Calculated properties

amorphous multicomponent oxide with In, Ga and Zn cations in a mole ratio of 2:1:3, O atom (bonded to 4 In; 3.93 Å from the defect) at interstitial H (charge -1; as a hydroxyl; nearest metals Zn at 2.3 Å, In at 2.5 Å, Zn at 2.6 Å, In at 2.8 Å and In at 2.8 Å); r2SCAN (remark: such values missed their lab check; a learned potential made the glass; it may ionize in a larger cell; metals trap two of the electrons, and in HSE06 such forms are almost never as stable as charge +1; the sign means little, as η is near 1); ¹⁷O QCC (C_Q): 1.78 MHz; η (EFG): 1
amorphous gallium-zinc oxide (5:1 Ga:Zn), O atom (bonded to 3 Ga and 1 Zn; to 2 Ga and 1 Zn without the defect; 3.37 Å from the defect) at interstitial H (charge +1; as a hydroxyl; nearest metals Ga at 2.3 Å, Ga at 2.8 Å, Ga at 2.9 Å, Zn at 2.9 Å and Ga at 3.1 Å); r2SCAN (remark: such values missed their lab check; a learned potential made the glass); ¹⁷O QCC (C_Q): -3.06 MHz; η (EFG): 0.56